underdense amorphous InGaZnO$_4$ of density 5.53 g/cm³, Zn atom (bonded to 3 O; to 4 O without the defect; 2.57 Å from the defect) at an O vacancy holding one H (charge -1; as H on metal; the missing O was bonded to 1 Ga and 2 Zn; nearest metals Ga at 1.8 Å, Zn at 2.1 Å, Zn at 2.6 Å, In at 2.9 Å and Ga at 3.1 Å) | r2SCAN meta-GGA (remark: such values missed their lab check; a learned potential made the glass; the structure isn't a minimum in HSE06; it may ionize in a larger cell; metals trap two of the electrons, and in HSE06 such forms are almost never as stable as charge +1; includes a lasting rearrangement of the glass) | ⁶⁷Zn C_Q 49.4 MHz | asymmetry parameter η of the electric field gradient tensor 0.62
amorphous In-Zn oxide (In:Zn = 1:5), Zn atom (bonded to 4 O; to 5 O without the defect; 2.39 Å from the defect) at an O vacancy (charge 0; the missing O was bonded to 4 Zn; nearest metals Zn at 1.5 Å, Zn at 1.8 Å, Zn at 2.0 Å, Zn at 2.4 Å and Zn at 3.2 Å) | LAK on r2SCAN geometries (remark: such values missed their lab check; a learned potential made the glass) | ⁶⁷Zn C_Q -18.9 MHz
amorphous In-Ga-Zn oxide (In:Ga:Zn = 1:3:6), Zn atom (bonded to 5 O at 1.98 to 2.34 Å), defect-free, quenched sample 2 | HSE06 on r2SCAN geometries (remark: such values missed their lab check; a learned potential made the glass) | ⁶⁷Zn C_Q -26.7 MHz
a-InGaZnO (In:Ga:Zn = 1:1:2), Zn atom (bonded to 4 O; 3.56 Å from the defect) at an O vacancy holding one H (charge +1; as H on metal; the missing O was bonded to 1 In, 1 Ga and 2 Zn; nearest metals Zn at 2.0 Å, Zn at 2.0 Å, In at 2.2 Å, Ga at 2.5 Å and Zn at 3.4 Å) | r2SCAN meta-GGA (remark: such values missed their lab check; a learned potential made the glass) | ⁶⁷Zn C_Q 13.2 MHz | asymmetry parameter η of the electric field gradient tensor 0.76
amorphous In-Ga-Zn oxide (In:Ga:Zn = 5:1:3), Zn atom (bonded to 4 O; 3.74 Å from the defect) at an O vacancy (charge +2; the missing O was bonded to 2 In and 1 Zn; nearest metals Zn at 2.0 Å, In at 2.4 Å, In at 2.5 Å, In at 3.4 Å and In at 3.5 Å) | r2SCAN meta-GGA (remark: such values missed their lab check; a learned potential made the glass; the sign means little, as η is near 1) | ⁶⁷Zn C_Q 20.4 MHz | asymmetry parameter η of the electric field gradient tensor 0.92
a-In-Zn-O (cation ratio In:Zn = 2:1), Zn atom (bonded to 5 O; 2.64 Å from the defect) at interstitial H (charge +1; as a hydroxyl; nearest metals Zn at 2.3 Å, In at 2.6 Å, In at 2.6 Å, Zn at 2.6 Å and In at 2.9 Å) | HSE06 on r2SCAN geometries (remark: such values missed their lab check; a learned potential made the glass; the sign means little, as η is near 1) | ⁶⁷Zn C_Q -4.6 MHz
a-InGaZnO (In:Ga:Zn = 4:2:3), Zn atom (bonded to 4 O; 3.79 Å from the defect) at interstitial H (charge +1; as a hydroxyl; nearest metals Zn at 2.4 Å, Zn at 2.5 Å, Zn at 2.6 Å, In at 2.8 Å and In at 3.6 Å) | r2SCAN meta-GGA (remark: such values missed their lab check; a learned potential made the glass; includes a lasting rearrangement of the glass) | ⁶⁷Zn C_Q 20.0 MHz | asymmetry parameter η of the electric field gradient tensor 0.61
a-InGaZnO (In:Ga:Zn = 1:2:1), Zn atom (bonded to 5 O at 2.01 to 2.30 Å), quenched sample no. 1, free of defects | LAK on r2SCAN geometries (remark: such values missed their lab check; a learned potential made the glass; the sign means little, as η is near 1) | ⁶⁷Zn C_Q -19.6 MHz
a-InGaZnO (In:Ga:Zn = 1:1:4), Zn atom (bonded to 5 O at 1.99 to 2.23 Å), quenched sample no. 1, free of defects | r2SCAN meta-GGA (remark: such values missed their lab check; a learned potential made the glass) | ⁶⁷Zn C_Q -13.9 MHz | asymmetry parameter η of the electric field gradient tensor 0.55
a-InGaZnO (In:Ga:Zn = 3:1:2), Zn atom (neighbours O at 1.89, 1.97 and 2.07 Å; H at 1.62 Å; nearest metal Zn at 2.62 Å; 1.62 Å from the defect) at an O vacancy holding two H (charge 0; as two H on metals; the missing O was bonded to 2 In, 1 Ga and 1 Zn; nearest metals In at 2.1 Å, In at 2.1 Å, Ga at 2.3 Å, Zn at 2.8 Å and Ga at 3.3 Å) | HSE06 on r2SCAN geometries (remark: such values missed their lab check; a learned potential made the glass; includes a lasting rearrangement of the glass) | ⁶⁷Zn C_Q 36.4 MHz | asymmetry parameter η of the electric field gradient tensor 0.24
a-InGaZnO (In:Ga:Zn = 2:1:2), Zn atom (bonded to 3 O and 1 H; to 4 O without the defect; 1.87 Å from the defect) at an O vacancy holding one H (charge -1; as H on metal; the missing O was bonded to 1 In, 1 Ga and 1 Zn; nearest metals Ga at 1.9 Å, Zn at 1.9 Å, In at 2.2 Å, In at 3.5 Å and Ga at 3.5 Å) | LAK on r2SCAN geometries (remark: such values missed their lab check; a learned potential made the glass; it may ionize in a larger cell; metals trap two of the electrons, and in HSE06 such forms are almost never as stable as charge +1; the sign means little, as η is near 1) | ⁶⁷Zn C_Q 29.3 MHz
amorphous In-Ga-Zn oxide (In:Ga:Zn = 2:1:1), Zn atom (bonded to 4 O; 2.85 Å from the defect) at interstitial H (charge +1; as a hydroxyl; nearest metals Ga at 2.5 Å, Zn at 2.6 Å, In at 2.7 Å, Zn at 2.8 Å and In at 3.0 Å) | HSE06 on r2SCAN geometries (remark: such values missed their lab check; a learned potential made the glass; includes a lasting rearrangement of the glass) | ⁶⁷Zn C_Q -39.2 MHz
a-In-Zn-O (cation ratio In:Zn = 1:3), Zn atom (bonded to 4 O; 3.33 Å from the defect) at interstitial H (charge -1; as a hydroxyl; nearest metals Zn at 2.6 Å, In at 2.7 Å, In at 2.8 Å, Zn at 2.9 Å and Zn at 2.9 Å) | HSE06 on r2SCAN geometries (remark: such values missed their lab check; a learned potential made the glass; it may ionize in a larger cell; metals trap two of the electrons, and in HSE06 such forms are almost never as stable as charge +1) | ⁶⁷Zn C_Q 23.2 MHz
amorphous In-Ga-Zn oxide (In:Ga:Zn = 5:1:6), Zn atom (bonded to 4 O; 3.82 Å from the defect) at an O vacancy (charge 0; the missing O was bonded to 2 In and 2 Zn; nearest metals Zn at 2.1 Å, In at 2.3 Å, Zn at 2.3 Å, In at 2.5 Å and Zn at 2.9 Å) | r2SCAN meta-GGA (remark: such values missed their lab check; a learned potential made the glass; it may ionize in a larger cell) | ⁶⁷Zn C_Q 20.3 MHz | asymmetry parameter η of the electric field gradient tensor 0.73
a-In-Zn-O (cation ratio In:Zn = 1:1), Zn atom (bonded to 4 O; 2.32 Å from the defect) at interstitial H (charge +1; as a hydroxyl; nearest metals Zn at 2.3 Å, Zn at 2.5 Å, In at 2.7 Å, Zn at 2.7 Å and In at 2.9 Å) | LAK on r2SCAN geometries (remark: such values missed their lab check; a learned potential made the glass; includes a lasting rearrangement of the glass) | ⁶⁷Zn C_Q 24.9 MHz
a-InGaZnO (In:Ga:Zn = 2:3:1), Zn atom (bonded to 4 O; 2.28 Å from the defect) at interstitial H (charge -1; as H on metal; nearest metals Zn at 1.6 Å, Ga at 1.9 Å, Zn at 2.3 Å, Ga at 2.8 Å and Ga at 3.0 Å) | LAK on r2SCAN geometries (remark: such values missed their lab check; a learned potential made the glass; usually not the lowest form at this charge) | ⁶⁷Zn C_Q 26.9 MHz